Simulation summary

a shorted capacitor of polar (Pca21) Hf0.5Zr0.5O2 (001) on Ti-ended TiN(111) and under Ta-ended TaN(111), 8 cation planes thick, ordered alloy, rock-salt TiN and rock-salt TaN strained to fit the film, abrupt single-domain model, polarization counted from cubic fluorite, polarized toward the top interface, at the interface that the polarization points toward
functional: r²SCAN+rVV10
remark: not checked against measurements
vertical distance between the outermost film cations and the electrode's surface plane: 2.55 angstrom
first-layer buckling of the electrode: 0.35 angstrom
Bader charge per unit area of the electrode half nearer the interface: 1.27 e/nm²
mean O Bader charge (outermost O sites of the film): -1.32 e
maximum vertical offset Δz of the film's O from its outermost cations (positive toward the electrode): 0.99 angstrom

ferroelectric Pca2_1 Hf0.5Zr0.5O2(111) film sandwiched between Ru(0001) electrodes under short-circuit conditions, 6 cation planes thick, ordered alloy, hcp Ru strained to fit the film, abrupt single-domain model, polarization counted from cubic fluorite, with Zn in place of all the outermost cations and 1 O removed for each outermost cation at its top interface, polarized toward the top interface, at the interface that the polarization points away from
functional: r²SCAN+rVV10
remark: not checked against measurements
vertical distance between the outermost film cations and the electrode's surface plane: 2.90 angstrom
first-layer buckling of the electrode: 0.16 angstrom
Bader charge per unit area of the electrode half nearer the interface: 1.52 e/nm²
mean O Bader charge (outermost O sites of the film): -1.24 e
maximum vertical offset Δz of the film's O from its outermost cations (positive toward the electrode): 1.00 angstrom

ferroelectric Pca2_1 HfO2(111) film sandwiched between Ru(0001) electrodes under short-circuit conditions, 6 cation planes thick, hcp Ru strained to fit the film, abrupt single-domain model, polarization counted from cubic fluorite, with 1/2 O removed for each outermost cation at its top interface, polarized toward the top interface, at the interface that the polarization points away from
functional: r²SCAN+rVV10
remark: not checked against measurements
vertical distance between the outermost film cations and the electrode's surface plane: 2.89 angstrom
first-layer buckling of the electrode: 0.14 angstrom
Bader charge per unit area of the electrode half nearer the interface: 1.14 e/nm²
mean O Bader charge (outermost O sites of the film): -1.24 e
maximum vertical offset Δz of the film's O from its outermost cations (positive toward the electrode): 0.97 angstrom

a shorted capacitor of polar (Pca21) Hf0.5Zr0.5O2 (001) between RuAl(110) electrodes, 8 cation planes thick, ordered alloy, CsCl-type RuAl strained to fit the film, abrupt single-domain model, polarization counted from cubic fluorite, with 1/2 O added for each outermost cation at its top interface, polarized toward the top interface, at the interface that the polarization points away from
functional: r²SCAN+rVV10
remark: not checked against measurements
vertical distance between the outermost film cations and the electrode's surface plane: 2.72 angstrom
first-layer buckling of the electrode: 0.26 angstrom
Bader charge per unit area of the electrode half nearer the interface: 3.94 e/nm²
mean O Bader charge (outermost O sites of the film): -1.39 e
maximum vertical offset Δz of the film's O from its outermost cations (positive toward the electrode): 1.56 angstrom

Pca2_1 Hf0.5Zr0.5O2(111) ferroelectric capacitor with Pt(111) electrodes under short-circuit boundary conditions, 6 cation planes thick, ordered alloy, fcc Pt strained to fit the film, abrupt single-domain model, polarization counted from cubic fluorite, with Al in place of all the outermost cations and 1/2 O removed for each outermost cation at its top interface, polarized away from the top interface, at the interface that the polarization points away from
functional: r²SCAN+rVV10
remark: not checked against measurements; an electrode reconstructed; the film reconstructed here
vertical distance between the outermost film cations and the electrode's surface plane: 2.70 angstrom
first-layer buckling of the electrode: 0.34 angstrom
Bader charge per unit area of the electrode half nearer the interface: -0.01 e/nm²
mean O Bader charge (outermost O sites of the film): -1.42 e
maximum vertical offset Δz of the film's O from its outermost cations (positive toward the electrode): 0.87 angstrom

a shorted capacitor of wurtzite Al0.67Sc0.33N (0001) between Ti-ended TiN(111) electrodes, 8 cation planes thick, ordered alloy with zigzag chains of the rarer cation, rock-salt TiN strained to fit the film, abrupt single-domain model, with Hf in place of all the outermost cations at its top interface, polarized toward the top interface, at the interface that the polarization points toward
functional: r²SCAN+rVV10
remark: not checked against measurements; the electrode is strained by up to 5.6%; the film reconstructed here
vertical distance between the outermost film cations and the electrode's surface plane: 2.66 angstrom
first-layer buckling of the electrode: 0.05 angstrom
Bader charge per unit area of the electrode half nearer the interface: 2.77 e/nm²
mean N Bader charge (outermost N sites of the film): -1.85 e
maximum vertical offset Δz of the film's N from its outermost cations (positive toward the electrode): 1.25 angstrom

shorted parallel-plate capacitor made of (0001)-oriented WZ ZnO and (111)-oriented, nitrogen-terminated ZrN electrodes, 8 cation planes thick, rock-salt ZrN strained to fit the film, abrupt single-domain model, at the interface that the polarization points toward
functional: r²SCAN+rVV10
remark: not checked against measurements
vertical distance between the outermost film cations and the electrode's surface plane: 2.03 angstrom
first-layer buckling of the electrode: 0.00 angstrom
Bader charge per unit area of the electrode half nearer the interface: -3.03 e/nm²
mean O Bader charge (outermost O sites of the film): -1.26 e
maximum vertical offset Δz of the film's O from its outermost cations (positive toward the electrode): -0.62 angstrom

Pca2_1 HfO2(111) ferroelectric capacitor with Au(111) electrodes under short-circuit boundary conditions, 6 cation planes thick, fcc Au strained to fit the film, abrupt single-domain model, polarization counted from cubic fluorite, at the interface that the polarization points away from
functional: r²SCAN+rVV10
remark: not checked against measurements; the electrode is strained by up to 7.7%; an electrode reconstructed
vertical distance between the outermost film cations and the electrode's surface plane: 3.67 angstrom
first-layer buckling of the electrode: 1.26 angstrom
Bader charge per unit area of the electrode half nearer the interface: 0.62 e/nm²
mean O Bader charge (outermost O sites of the film): -1.26 e
maximum vertical offset Δz of the film's O from its outermost cations (positive toward the electrode): 1.10 angstrom